RPBE on rescaled rev-vdW-DF2 geometries run on substitutional iridium impurity on a host site 2.2 Å below the stepped (211) face of rhodium (remark: the same calculation in rev-vdW-DF2 missed its lab check on pure metals) finished: E_f(Ir_Rh) with respect to solid Ir and Rh = -0.07 eV, E_seg (vs. equivalent site 4.5 Å deep, negative when this site is preferred) = 0.00 eV
r2SCAN+rVV10 on rescaled rev-vdW-DF2 geometries run on H in place of one Mo atom in the top plane of the stepped Mo(321) surface, H sits at the side of the vacancy, whose formation is included (remark: the same calculation in rev-vdW-DF2 missed its lab check on pure metals) finished: substitution energy of H for Mo, H from gaseous ½ H2, Mo returned to solid Mo = -0.39 eV, E_seg (vs. equivalent site 4.0 Å deep, negative when this site is preferred) = -3.09 eV
BEEF-vdW on rescaled rev-vdW-DF2 geometries run on Zr_Ru defect 4.2 Å beneath the Al/Ru-terminated (110) surface of RuAl (remark: the same calculation in rev-vdW-DF2 missed its lab check on pure metals) finished: E_f(Zr_Ru) with respect to solid Zr and Ru = 0.35 eV
r2SCAN+rVV10 on rescaled rev-vdW-DF2 geometries run on one zirconium atom incorporated on the aluminum sublattice of CoAl at 2.1 Å below the Al/Co-terminated (110) face (remark: the same calculation in rev-vdW-DF2 missed its lab check on pure metals; the slab may have a lower magnetic state) finished: E_f(Zr_Al) with respect to solid Zr and Al = 0.89 eV, E_seg (vs. equivalent site 4.1 Å deep, negative when this site is preferred) = -0.33 eV
r2SCAN+rVV10 on rescaled rev-vdW-DF2 geometries run on ferromagnetic Ni(100) surface with one top-plane Ni atom replaced by Si (remark: the same calculation in rev-vdW-DF2 missed its lab check on pure metals) finished: substitution energy of Si for Ni relative to solid Si and ferromagnetic bulk Ni = -1.81 eV, E_seg (vs. equivalent site 5.2 Å deep, negative when this site is preferred) = -0.25 eV